First-principles data

formula	space group	functional	formation enthalpy [eV per atom]
Nb2TaTi	Pmmm, No. 47	PET-OMAD-S (machine-learned potential)	0.0